Crystal & Case & Functional & Remark & Result \\
\hline
AlN & Ge-Ge pair (GeAl–GeAl), charge -1, spin 1/2, about Cs symmetry, nucleus: Al with 4 N at 1.82 to 1.90 Å, 4.42 Å from the atom with the most spin, mean of 2 alike & HSE06 & this charge is never the stable one & ²⁷Al quadrupolar coupling constant -4.07 MHz; asymmetry parameter of the electric-field-gradient (EFG) tensor 0.45; N↑ − N↓ in the atom's Voronoi cell 0.001 electrons; net s-electron spin within the atom's projector augmented-wave sphere 0.001 electrons \\
alpha-Al$_{2}$O$_{3}$ & Ru-on-Al substitution (RuAl), charge -2, spin 1/2, about C1 symmetry, nucleus: Al with 6 O at 1.75 to 2.02 Å, 3.53 Å from the atom with the most spin & r2SCAN on HSE06 geometries & this charge is never the stable one & ²⁷Al quadrupolar coupling constant -8.55 MHz; N↑ − N↓ in the atom's Voronoi cell 0.002 electrons \\